Calculated properties

formula & case & functional & calculated band-gap energy [eV] & observed \\
\hline
α-gallium sesquioxide & (0001) face, 9.0-Å-thick slab & revPBE & 3.02 & bulk Ga2O3 (α, corundum, R-3c): band gap 5.1 eV \\